DFT results

compound	symmetry	system	functional	result
NbCo2P	I41/amd, No. 141	-	PBE	a 3.542 Å; unit-cell parameter c 31.84 Å
BaTiTe2H2	Pmm2, No. 25	under biaxial strain of +1.5% in the (100) plane	SevenNet-0 (machine-learned potential)	frequency of the lowest Γ-point optical mode (negative values denote imaginary frequencies) -104.5 1/cm